DFT results

cubic InB<sub>3</sub>N<sub>4</sub> (P-43m, No. 215); PBEsol; Hill-averaged shear modulus G<sub>H</sub>: 150.3 GPa; modulus of elasticity (Hill average): 382.0 GPa; elastic constant C<sub>11</sub>: 457.2 GPa; elastic constant C<sub>12</sub>: 187.6 GPa; elastic constant C<sub>44</sub>: 161.7 GPa
cubic Mo<sub>6</sub>IrCu (Pm-3, No. 200); MACE-MPA-0 (machine-learned potential); Hill-averaged shear modulus G<sub>H</sub>: 81.55 GPa; modulus of elasticity (Hill average): 223.1 GPa; elastic constant C<sub>11</sub>: 439.4 GPa; elastic constant C<sub>12</sub>: 202.2 GPa; elastic constant C<sub>44</sub>: 63.22 GPa; Poisson's ratio ν<sub>H</sub> in the Hill approximation: 0.368